Calculated properties

Calculations on Er₃Ni₃Cu (Cmcm) with DFT-r2SCAN yield an electron-phonon resistivity at 300 K of 46.3 μΩ cm.